DFT results

r2SCAN meta-GGA run on amorphous Ga-Zn oxide (Ga:Zn = 1:2), O atom (bonded to 1 Ga and 2 Zn; 3.47 Å from the defect) at an O vacancy (charge +2; the missing O was bonded to 1 Ga and 3 Zn; nearest metals Zn at 2.5 Å, Zn at 2.7 Å, Zn at 2.8 Å, Zn at 2.9 Å and Ga at 3.0 Å) (remark: such values missed their lab check; a learned potential made the glass; includes a lasting rearrangement of the glass) finished: C_Q (e²qQ/h) of ¹⁷O = 4.94 MHz, ηQ = 0.35
LAK on r2SCAN geometries run on Ga-Zn-O in the amorphous phase (Ga:Zn at. ratio 1:5), O atom (bonded to 4 Zn; to 5 Zn without the defect; 2.99 Å from the defect) at interstitial H (charge +1; as a hydroxyl; nearest metals Zn at 2.4 Å, Zn at 2.5 Å, Zn at 2.6 Å, Zn at 2.8 Å and Zn at 2.8 Å) (remark: such values missed their lab check; a learned potential made the glass) finished: C_Q (e²qQ/h) of ¹⁷O = 2.57 MHz